formula, space group, method, shear modulus [GPa], Young's modulus [GPa], Poisson ratio, density [g/cm³], hydrostatic bulk modulus [GPa], universal anisotropy index, lab value
Y-Pt compound Y2Pt3, C2/m, r²SCAN, 43.3, 117, 0.35, 12.4, 130, 0.69, -
Li4TaNb3O12 (lithium tantalum niobium oxide), R3, r²SCAN, 72.4, 181, 0.25, 5.34, 120, 0.11, -
C7H4S3, C2/c, r2SCAN+rVV10, 5.2, 13.8, 0.32, 1.71, 12.5, 3.2, -
SnGeS4, C2/m, r2SCAN+rVV10, 24.4, 60.4, 0.24, 4.12, 26.2, 5.9, -
Sr-Mg-In compound Sr6MgIn5, Immm, r²SCAN, 17.6, 43.8, 0.25, 4.61, 28.8, 2.5, -
La8Ge5As, I-4, r²SCAN, 28.4, 72.5, 0.28, 6.26, 54.0, 0.09, -
Ca3Al2TiO8 (calcium aluminum titanium oxide), P2_1, r²SCAN, 89.9, 228, 0.27, 3.68, 163, 0.19, -
Ta-V-Ir compound Ta2V3Ir, P6_3/mmc, r²SCAN, 104, 272, 0.31, 13, 244, 0.04, -
Ba5Bi2OTe, P4/mmm, r2SCAN+rVV10, 20.0, 50.2, 0.26, 5.93, 34.6, 0.30, -
La2RuAgC (lanthanum ruthenium silver carbide), P4/mmm, r²SCAN, 38.0, 101, 0.32, 7.40, 91.7, 3.6, -
BaAg2SnS4 (barium silver tin sulfide), I222, r²SCAN, 16.3, 42.8, 0.31, 4.90, 35.5, 0.49, "density = 4.99 g/cm³ (orthorhombic, single crystal, X-ray density)"
Zr3SnN, Cmcm, r²SCAN, 70.3, 181, 0.29, 7.35, 141, 0.93, -